tetragonal bismuth oxybromide, free carriers (electrons) by r²SCAN + spin-orbit coupling -> thermoelectric power at room temperature and a carrier density of 1e+18 cm⁻³ -422 μV K⁻¹, thermoelectric power at room temperature and a carrier density of 1e+19 cm⁻³ -229 μV K⁻¹, thermoelectric power at room temperature and a carrier density of 1e+20 cm⁻³ -83 μV K⁻¹, thermoelectric power at room temperature and a carrier density of 1e+21 cm⁻³ -17 μV K⁻¹
BaP3 in P2_1/c, free carriers (electrons) by r²SCAN + spin-orbit coupling -> thermoelectric power at room temperature and a carrier density of 1e+18 cm⁻³ -646 μV K⁻¹, thermoelectric power at room temperature and a carrier density of 1e+19 cm⁻³ -448 μV K⁻¹, thermoelectric power at room temperature and a carrier density of 1e+20 cm⁻³ -257 μV K⁻¹, thermoelectric power at room temperature and a carrier density of 1e+21 cm⁻³ -93 μV K⁻¹
Ag2P2O5F2 in C2/c, free holes by r²SCAN + spin-orbit coupling (remark: The holes are so heavy that they may hop rather than move in bands, which the calculation assumes) -> thermoelectric power at room temperature and a carrier density of 1e+18 cm⁻³ 731 μV K⁻¹, thermoelectric power at room temperature and a carrier density of 1e+19 cm⁻³ 533 μV K⁻¹, thermoelectric power at room temperature and a carrier density of 1e+20 cm⁻³ 336 μV K⁻¹, thermoelectric power at room temperature and a carrier density of 1e+21 cm⁻³ 146 μV K⁻¹
PZT 50/50 (Pb2ZrTiO6) in Cm, free holes by HSE06 + spin-orbit coupling -> thermoelectric power at room temperature and a carrier density of 1e+18 cm⁻³ 442 μV K⁻¹, thermoelectric power at room temperature and a carrier density of 1e+19 cm⁻³ 248 μV K⁻¹, thermoelectric power at room temperature and a carrier density of 1e+20 cm⁻³ 87 μV K⁻¹, thermoelectric power at room temperature and a carrier density of 1e+21 cm⁻³ 54 μV K⁻¹
GaAlO2 in R-3m, electrons by r²SCAN + spin-orbit coupling (remark: The undoped crystal's own electrons and holes change the coefficient by 10 μV/K or more up to 10²⁰ per cm³ at 300 K, up to 10²⁰ at 600 K and up to 10²⁰ at 900 K, and the second set's often at heavier doping and lower temperature too. Those values, of which some even have their sign reversed, hang on the overlap, and on giving electrons and holes the same relaxation time. r2SCAN can close a real gap. HSE06 gives these bands a gap of 0.08 eV) -> thermoelectric power at room temperature and a carrier density of 1e+18 cm⁻³ 71 μV K⁻¹, thermoelectric power at room temperature and a carrier density of 1e+19 cm⁻³ 61 μV K⁻¹, thermoelectric power at room temperature and a carrier density of 1e+20 cm⁻³ -73 μV K⁻¹, thermoelectric power at room temperature and a carrier density of 1e+21 cm⁻³ -46 μV K⁻¹
CaNbF7 in P2_1/m, free carriers (electrons) by HSE06 + spin-orbit coupling (remark: The electrons are so heavy that they may hop rather than move in bands, which the calculation assumes) -> thermoelectric power at room temperature and a carrier density of 1e+18 cm⁻³ -800 μV K⁻¹, thermoelectric power at room temperature and a carrier density of 1e+19 cm⁻³ -602 μV K⁻¹, thermoelectric power at room temperature and a carrier density of 1e+20 cm⁻³ -404 μV K⁻¹, thermoelectric power at room temperature and a carrier density of 1e+21 cm⁻³ -207 μV K⁻¹
silver hexafluoroantimonate (AgSbF6) in Ia-3, free holes by HSE06 + spin-orbit coupling (remark: The holes are so heavy that they may hop rather than move in bands, which the calculation assumes) -> thermoelectric power at room temperature and a carrier density of 1e+18 cm⁻³ 766 μV K⁻¹, thermoelectric power at room temperature and a carrier density of 1e+19 cm⁻³ 568 μV K⁻¹, thermoelectric power at room temperature and a carrier density of 1e+20 cm⁻³ 371 μV K⁻¹, thermoelectric power at room temperature and a carrier density of 1e+21 cm⁻³ 181 μV K⁻¹
ZnRe2O8 in P-3m1, holes by r²SCAN + spin-orbit coupling -> thermoelectric power at room temperature and a carrier density of 1e+18 cm⁻³ 758 μV K⁻¹, thermoelectric power at room temperature and a carrier density of 1e+19 cm⁻³ 560 μV K⁻¹, thermoelectric power at room temperature and a carrier density of 1e+20 cm⁻³ 364 μV K⁻¹, thermoelectric power at room temperature and a carrier density of 1e+21 cm⁻³ 181 μV K⁻¹
wurtzite beryllium telluride in P6_3mc, free holes by HSE06 + spin-orbit coupling -> thermoelectric power at room temperature and a carrier density of 1e+18 cm⁻³ 366 μV K⁻¹, thermoelectric power at room temperature and a carrier density of 1e+19 cm⁻³ 184 μV K⁻¹, thermoelectric power at room temperature and a carrier density of 1e+20 cm⁻³ 82 μV K⁻¹
Ba2Cu2S3 in C2/m, electrons by HSE06 + spin-orbit coupling -> thermoelectric power at room temperature and a carrier density of 1e+18 cm⁻³ -451 μV K⁻¹, thermoelectric power at room temperature and a carrier density of 1e+19 cm⁻³ -257 μV K⁻¹, thermoelectric power at room temperature and a carrier density of 1e+20 cm⁻³ -95 μV K⁻¹, thermoelectric power at room temperature and a carrier density of 1e+21 cm⁻³ -23 μV K⁻¹
monoclinic thulium niobate, free holes by r²SCAN + spin-orbit coupling -> thermoelectric power at room temperature and a carrier density of 1e+18 cm⁻³ 633 μV K⁻¹, thermoelectric power at room temperature and a carrier density of 1e+19 cm⁻³ 436 μV K⁻¹, thermoelectric power at room temperature and a carrier density of 1e+20 cm⁻³ 245 μV K⁻¹, thermoelectric power at room temperature and a carrier density of 1e+21 cm⁻³ 102 μV K⁻¹
SrCdBi2 in I4/mmm, free holes by r²SCAN + spin-orbit coupling (remark: The undoped crystal's own electrons and holes change the coefficient by 10 μV/K or more up to 10²⁰ per cm³ at 300 K, up to 10²¹ at 600 K and up to 10²¹ at 900 K, and the second set's often at heavier doping and lower temperature too. Those values, of which some even have their sign reversed, hang on the overlap, and on giving electrons and holes the same relaxation time. r2SCAN can close a real gap. HSE06 gives these bands no gap) -> thermoelectric power at room temperature and a carrier density of 1e+18 cm⁻³ -90 μV K⁻¹, thermoelectric power at room temperature and a carrier density of 1e+19 cm⁻³ -90 μV K⁻¹, thermoelectric power at room temperature and a carrier density of 1e+20 cm⁻³ -91 μV K⁻¹, thermoelectric power at room temperature and a carrier density of 1e+21 cm⁻³ 45 μV K⁻¹
AgNbS3 in Cmcm, free carriers (electrons) by HSE06 + spin-orbit coupling -> thermoelectric power at room temperature and a carrier density of 1e+18 cm⁻³ -411 μV K⁻¹, thermoelectric power at room temperature and a carrier density of 1e+19 cm⁻³ -223 μV K⁻¹, thermoelectric power at room temperature and a carrier density of 1e+20 cm⁻³ -75 μV K⁻¹, thermoelectric power at room temperature and a carrier density of 1e+21 cm⁻³ -30 μV K⁻¹
molybdite (molybdenum trioxide), free holes by HSE06 + spin-orbit coupling -> thermoelectric power at room temperature and a carrier density of 1e+18 cm⁻³ 661 μV K⁻¹, thermoelectric power at room temperature and a carrier density of 1e+19 cm⁻³ 463 μV K⁻¹, thermoelectric power at room temperature and a carrier density of 1e+20 cm⁻³ 268 μV K⁻¹, thermoelectric power at room temperature and a carrier density of 1e+21 cm⁻³ 90 μV K⁻¹
ordered ZnTe0.5S0.5 in Cm, free holes by r²SCAN + spin-orbit coupling -> thermoelectric power at room temperature and a carrier density of 1e+18 cm⁻³ 470 μV K⁻¹, thermoelectric power at room temperature and a carrier density of 1e+19 cm⁻³ 281 μV K⁻¹, thermoelectric power at room temperature and a carrier density of 1e+20 cm⁻³ 135 μV K⁻¹, thermoelectric power at room temperature and a carrier density of 1e+21 cm⁻³ 24 μV K⁻¹
Bi2OSe2 in P4/nmm, free holes by HSE06 + spin-orbit coupling -> thermoelectric power at room temperature and a carrier density of 1e+18 cm⁻³ 486 μV K⁻¹, thermoelectric power at room temperature and a carrier density of 1e+19 cm⁻³ 287 μV K⁻¹, thermoelectric power at room temperature and a carrier density of 1e+20 cm⁻³ 94 μV K⁻¹, thermoelectric power at room temperature and a carrier density of 1e+21 cm⁻³ 59 μV K⁻¹